Relaxed structures from a DFT study of Mg on Zr's site next to Y on Zr's site in ZrO2 (P21/c)

They can include metastable forms and reference structures, such as a clean host or a free molecule. Learned potentials proposed many of the starting structures, and made any amorphous part.

A periodic cell (MgO96YZr46, net moment 1 μB), relaxed in r2SCAN:
144
Lattice="-4.2817 -10.4501 -5.2588 4.2817 -10.4501 5.2588 -11.1779 5.2251 5.2588" pbc="T T T"
Zr -3.397 -10.216 -3.752
O -4.97 -9.121 -2.737
O -4.481 -11.803 -2.488
O -4.483 -6.588 -2.519
O -2.618 -14.791 -1.818
O -7.781 -9.585 -1.834
O -2.64 -9.558 -1.83
O -2.655 -4.339 -1.83
Zr -6.054 -10.661 -1.533
Zr -6.087 -5.488 -1.547
Zr -3.819 -13.292 -1.084
Zr -8.983 -8.073 -1.103
Zr -3.818 -8.057 -1.098
O -2.072 -17.402 -0.811
O -7.24 -12.178 -0.829
O -2.15 -12.157 -0.805
O -7.273 -6.953 -0.789
O -12.452 -6.919 -0.805
O -2.107 -6.94 -0.803
O -0.275 -9.136 -0.159
O -0.165 -19.563 -0.058
O -5.405 -14.417 -0.119
O -0.218 -14.399 -0.112
O -10.562 -9.168 -0.106
O -5.403 -9.183 -0.122
O -10.535 -3.951 -0.123
O -5.415 -3.981 -0.123
O -0.277 -3.938 -0.117
O -4.934 -11.719 0.123
O -10.09 -6.499 0.113
O -4.925 -6.489 0.114
O -3.019 -3.403 0.684
O -3.079 -13.963 0.807
O -8.203 -8.743 0.782
O -3.082 -8.696 0.827
O -13.313 -3.515 0.808
O -8.196 -3.523 0.799
Zr -1.32 -18.087 1.09
Zr -6.5 -12.844 1.102
Zr -1.385 -12.84 1.09
Zr -11.67 -7.607 1.103
Zr -6.489 -7.617 1.107
Zr -1.324 -7.63 1.108
Zr -11.627 -2.392 1.109
Zr -6.5 -2.39 1.114
Zr -1.257 -2.441 1.195
Zr -4.271 -15.477 1.524
Zr 0.91 -15.471 1.519
Zr -9.414 -10.21 1.539
Zr -4.269 -10.229 1.518
Zr -9.414 -5.007 1.529
Zr -4.212 -4.983 1.509
Zr 0.932 -5.024 1.523
Zr -4.243 0.206 1.516
Y 0.876 -10.259 1.55
O -2.495 -0.888 1.735
O -2.542 -16.572 1.823
O -7.695 -11.333 1.838
O -2.567 -11.318 1.803
O -12.856 -6.109 1.825
O -2.503 -6.074 1.797
O -7.676 -0.876 1.823
O -7.733 -6.194 1.909
O -0.711 -14.38 2.496
O -5.831 -14.331 2.507
O -10.981 -9.079 2.524
O -5.834 -9.086 2.515
O -10.964 -3.89 2.503
O -5.809 -3.883 2.499
O -0.656 -3.887 2.529
O -5.828 1.346 2.518
O -0.743 -9.084 2.556
O -5.363 -11.791 2.749
O -10.508 -6.55 2.746
O -0.175 -6.57 2.743
O -5.335 -6.54 2.726
O -5.351 -1.339 2.741
O -5.355 -17.022 2.752
O -0.345 -11.87 2.771
O -10.483 -11.751 2.766
O -10.502 -1.342 2.753
O -8.631 -14.774 3.426
O -3.504 -14.799 3.434
O -8.602 -9.467 3.427
O -8.611 -4.297 3.393
O -3.456 -4.309 3.386
O -8.656 0.919 3.446
O -3.533 -9.592 3.451
O 1.714 -9.608 3.508
Zr -6.932 -15.894 3.73
O 2.276 -12.247 3.657
Zr -12.069 -10.664 3.742
Zr -6.93 -10.669 3.728
Zr -1.8 -10.657 3.741
Zr -1.747 -5.47 3.736
Zr -12.095 -5.434 3.733
Zr -6.924 -5.429 3.738
Zr -12.084 -0.232 3.743
Zr -6.928 -0.2 3.744
Zr 0.304 -13.348 4.095
Zr 0.528 -8.133 4.143
Zr -4.664 -8.043 4.132
Zr -4.678 -2.826 4.147
Zr -9.903 2.451 4.14
Zr -9.834 -13.271 4.161
Zr -4.688 -13.288 4.151
Zr -9.862 -8.018 4.182
Zr -9.819 -2.836 4.167
O -2.952 -6.963 4.425
O -8.107 -1.695 4.436
O -2.968 -12.19 4.461
O -8.116 -12.143 4.469
O -8.238 -6.725 4.735
O -6.246 -3.957 5.129
O -6.265 -9.159 5.152
O -1.107 -9.21 5.166
O -11.021 -6.557 5.328
O -5.757 -6.502 5.33
O -0.617 -11.752 5.369
O -10.924 -11.698 5.38
O -5.772 -11.705 5.379
O -0.643 -6.501 5.382
O -10.934 -1.255 5.374
O -5.765 -1.252 5.373
O -11.066 3.941 5.382
O -9.021 -8.775 6.041
O -9.006 -3.484 6.017
O -3.925 -3.497 6.046
O -3.939 -8.711 6.061
O 1.214 -8.704 6.093
O -9.126 1.76 6.06
Zr -7.228 -7.687 6.34
Zr -2.198 -7.624 6.364
Zr -7.341 -2.388 6.359
Zr -5.099 -10.238 6.807
Zr -5.134 -5 6.8
O -8.555 -11.344 7.099
O -3.401 -6.113 7.076
O -8.526 -0.858 7.071
O -8.911 -6.821 7.576
O -6.695 -9.127 7.789
O -6.66 -3.836 7.763
O -6.29 -6.541 7.915
Mg -7.631 -5.189 9.063

A periodic cell (MgO96YZr46, charge -1), relaxed in r2SCAN:
144
Lattice="-4.2817 -10.4501 -5.2588 4.2817 -10.4501 5.2588 -11.1779 5.2251 5.2588" pbc="T T T"
Zr -3.392 -10.243 -3.77
O -4.95 -9.107 -2.74
O -4.432 -11.76 -2.456
O -4.48 -6.58 -2.522
O -2.567 -14.774 -1.831
O -7.788 -9.547 -1.816
O -2.603 -9.549 -1.827
O -2.631 -4.372 -1.844
Zr -6.056 -10.661 -1.552
Zr -6.076 -5.471 -1.546
Zr -3.809 -13.288 -1.107
Zr -8.985 -8.064 -1.103
Zr -3.81 -8.067 -1.115
O -2.085 -17.378 -0.797
O -7.248 -12.169 -0.82
O -2.085 -12.172 -0.806
O -12.381 -6.967 -0.825
O -2.087 -6.96 -0.804
O -7.27 -6.933 -0.786
O -5.453 -3.962 -0.165
O -0.18 -4.015 -0.159
O -0.205 -19.565 -0.08
O -5.398 -14.398 -0.115
O -0.217 -14.383 -0.12
O -10.544 -9.188 -0.112
O -5.396 -9.175 -0.126
O -0.231 -9.178 -0.1
O -10.536 -3.957 -0.12
O -4.928 -11.72 0.128
O -10.068 -6.497 0.128
O -4.916 -6.488 0.108
O -3.13 -3.457 0.65
O -3.059 -13.953 0.795
O -8.2 -8.736 0.787
O -3.073 -8.713 0.814
O -13.32 -3.523 0.793
O -8.197 -3.525 0.79
Zr -1.315 -18.085 1.088
Zr -6.497 -12.842 1.099
Zr -1.359 -12.824 1.093
Zr -11.652 -7.617 1.111
Zr -6.485 -7.618 1.1
Zr -1.343 -7.614 1.099
Zr -11.633 -2.401 1.101
Zr -6.482 -2.398 1.095
Y -1.263 -2.431 1.115
Zr -4.256 -15.457 1.518
Zr 0.926 -15.471 1.511
Zr -9.404 -10.217 1.527
Zr -4.272 -10.23 1.516
Zr -9.403 -5.009 1.532
Zr -4.232 -4.972 1.478
Zr 0.939 -5.02 1.52
Zr -4.244 0.221 1.524
Zr 0.867 -10.207 1.61
O -2.533 -16.556 1.818
O -7.69 -11.334 1.834
O -2.573 -11.335 1.815
O -12.815 -6.101 1.82
O -2.511 -6.074 1.79
O -7.683 -0.902 1.829
O -2.532 -0.792 1.79
O -7.725 -6.185 1.897
O -5.829 -14.327 2.509
O -0.676 -14.341 2.486
O -10.967 -9.101 2.515
O -5.834 -9.096 2.511
O -0.7 -9.133 2.496
O -10.963 -3.892 2.52
O -5.814 -3.888 2.49
O -5.843 1.35 2.515
O -0.6 -3.95 2.567
O -5.343 -17.016 2.747
O -0.3 -11.797 2.747
O -5.349 -6.557 2.732
O -0.198 -6.601 2.744
O -5.355 -1.343 2.744
O -10.482 -11.779 2.751
O -5.363 -11.788 2.754
O -10.495 -6.562 2.774
O -10.489 -1.363 2.755
O -8.626 -14.792 3.426
O -3.499 -14.782 3.42
O -3.516 -9.568 3.436
O -8.602 -9.481 3.41
O 1.673 -9.511 3.387
O -8.605 -4.3 3.391
O -3.456 -4.298 3.374
O -8.645 0.892 3.435
Zr -6.923 -15.901 3.73
O 2.239 -12.118 3.743
Zr -12.057 -10.668 3.738
Zr -6.931 -10.669 3.737
Zr -1.807 -10.666 3.746
Zr -12.078 -5.438 3.739
Zr -6.919 -5.444 3.739
Zr -1.749 -5.443 3.724
Zr -12.061 -0.244 3.733
Zr -6.94 -0.219 3.74
Zr 0.391 -13.328 4.059
Zr -4.679 -8.043 4.142
Zr -4.673 -2.832 4.144
Zr -9.878 2.461 4.136
Zr -9.843 -13.301 4.158
Zr -4.694 -13.289 4.15
Zr 0.505 -8.08 4.15
Zr -9.836 -8.039 4.193
Zr -9.828 -2.86 4.168
O -2.963 -6.951 4.427
O -8.12 -12.156 4.459
O -2.985 -12.171 4.462
O -8.127 -1.73 4.476
O -8.218 -6.766 4.693
O -1.112 -9.18 5.13
O -6.243 -3.965 5.125
O -6.27 -9.158 5.152
O -5.775 -6.508 5.339
O -10.87 3.984 5.328
O -10.921 -11.7 5.369
O -5.779 -11.711 5.38
O -0.629 -11.728 5.357
O -10.943 -6.489 5.416
O -0.645 -6.479 5.375
O -10.921 -1.307 5.389
O -5.783 -1.276 5.38
O -9.023 -8.805 6.023
O -9.005 -3.646 6.034
O -3.92 -3.505 6.043
O -3.926 -8.724 6.055
O 1.207 -8.685 6.074
O -9.081 1.736 6.068
Zr -7.296 -7.667 6.389
Zr -2.198 -7.617 6.355
Zr -7.334 -2.413 6.374
Zr -5.101 -10.234 6.798
Zr -5.13 -5.022 6.793
O -8.546 -11.367 7.088
O -3.386 -6.11 7.069
O -8.548 -0.93 7.093
O -8.856 -6.557 7.554
O -6.694 -9.14 7.77
O -6.66 -3.864 7.757
O -6.224 -6.577 7.9
Mg -7.686 -5.235 9.014

A periodic cell (MgO96YZr46, charge -3), relaxed in r2SCAN:
144
Lattice="-4.2817 -10.4501 -5.2588 4.2817 -10.4501 5.2588 -11.1779 5.2251 5.2588" pbc="T T T"
Zr -3.379 -10.263 -3.755
O -4.901 -9.189 -2.658
O -4.485 -11.806 -2.483
O -4.425 -6.543 -2.46
O -2.624 -14.78 -1.825
O -7.788 -9.578 -1.802
O -2.577 -9.563 -1.807
O -2.618 -4.361 -1.811
Zr -6.045 -10.67 -1.519
Zr -6.039 -5.428 -1.536
Zr -3.82 -13.286 -1.109
Zr -8.962 -8.058 -1.105
Zr -3.807 -8.071 -1.106
O -2.119 -17.385 -0.905
O -7.25 -12.199 -0.814
O -2.091 -12.18 -0.817
O -12.37 -6.977 -0.828
O -7.228 -6.97 -0.823
O -2.07 -6.974 -0.817
O -0.144 -19.735 -0.128
O -5.402 -14.391 -0.128
O -0.263 -14.398 -0.117
O -10.534 -9.189 -0.119
O -5.406 -9.176 -0.09
O -0.226 -9.183 -0.113
O -10.537 -3.967 -0.111
O -0.233 -3.985 -0.116
O -5.389 -3.943 -0.112
O -4.928 -11.709 0.127
O -10.052 -6.496 0.117
O -4.914 -6.491 0.13
O -3.085 -13.903 0.825
O -8.224 -8.7 0.828
O -3.075 -8.711 0.823
O -13.343 -3.497 0.829
O -8.229 -3.466 0.844
O -3.062 -3.49 0.824
Y -1.318 -18.135 1.092
Zr -6.504 -12.855 1.102
Zr -1.33 -12.838 1.105
Zr -11.641 -7.625 1.097
Zr -6.486 -7.615 1.103
Zr -1.33 -7.62 1.103
Zr -11.65 -2.395 1.099
Zr -6.483 -2.395 1.098
Zr -1.323 -2.352 1.067
Zr -4.235 -15.454 1.538
Zr 0.888 -15.469 1.519
Zr -9.411 -10.237 1.529
Zr -4.266 -10.228 1.535
Zr -9.407 -5.008 1.529
Zr -4.253 -4.996 1.514
Zr 0.91 -4.994 1.517
Zr -4.27 0.219 1.518
Zr 0.943 -10.227 1.561
O -2.53 -16.447 1.845
O -7.671 -11.313 1.805
O -2.539 -11.322 1.81
O -12.787 -6.1 1.815
O -7.665 -6.082 1.799
O -2.531 -6.101 1.805
O -7.669 -0.851 1.794
O -2.528 -0.863 1.829
O -5.831 -14.324 2.518
O -0.663 -14.318 2.508
O -10.97 -9.097 2.512
O -5.845 -9.101 2.522
O -0.73 -9.104 2.502
O -10.965 -3.877 2.516
O -5.833 -3.888 2.511
O -0.674 -3.885 2.506
O -5.837 1.348 2.516
O -5.339 -17.023 2.746
O -10.493 -11.785 2.727
O -0.208 -11.787 2.742
O -10.474 -6.569 2.749
O -5.352 -6.573 2.748
O -0.208 -6.567 2.727
O -5.368 -1.36 2.749
O -10.494 -1.342 2.748
O -5.357 -11.793 2.753
O -8.629 -14.807 3.447
O 1.603 -9.56 3.423
O -3.507 -4.356 3.444
O -8.666 0.877 3.447
O -3.518 -14.787 3.49
O -8.663 -9.593 3.454
O -3.531 -9.588 3.453
O -8.658 -4.371 3.459
Zr -6.922 -15.9 3.724
Zr -12.074 -10.69 3.731
Zr -6.938 -10.682 3.747
Zr -1.777 -10.667 3.727
Zr -6.926 -5.454 3.737
Zr -12.064 -5.446 3.74
Zr -1.766 -5.442 3.723
Zr -12.072 -0.22 3.733
Zr -6.944 -0.212 3.726
Zr 0.471 -8.09 4.129
Zr -9.88 -13.332 4.162
Zr -4.697 -13.275 4.165
Zr 0.548 -13.24 4.163
Zr -9.843 -8.062 4.166
Zr -4.704 -8.058 4.164
Zr -9.837 -2.833 4.16
Zr -4.692 -2.842 4.163
Zr -9.886 2.451 4.153
O -8.09 -12.217 4.431
O -2.964 -12.188 4.445
O -8.095 -6.994 4.415
O -2.971 -6.962 4.429
O -8.097 -1.753 4.413
O 2.233 -12.199 4.454
O -6.267 -9.194 5.149
O -1.197 -9.189 5.124
O -6.269 -3.965 5.134
O -10.86 -11.679 5.315
O -5.778 -11.717 5.385
O -0.632 -11.713 5.372
O -10.94 -6.503 5.373
O -5.792 -6.493 5.368
O -0.659 -6.465 5.372
O -10.923 -1.277 5.373
O -5.779 -1.268 5.37
O -10.821 3.832 5.49
O -9.101 -8.718 6.078
O -3.953 -8.69 6.082
O 1.073 -8.715 6.055
O -9.086 -3.461 6.069
O -3.947 -3.489 6.079
O -9.055 1.714 6.067
Zr -2.202 -7.61 6.349
Zr -7.376 -7.583 6.4
Zr -7.346 -2.395 6.37
Zr -5.13 -10.214 6.795
Zr -5.165 -5.024 6.823
O -8.555 -6.099 7.008
O -8.526 -0.853 7.039
O -8.534 -11.319 7.063
O -3.382 -6.091 7.064
O -6.668 -3.839 7.745
O -6.716 -9.104 7.779
O -6.184 -6.57 7.988
Mg -7.847 -5.38 8.911
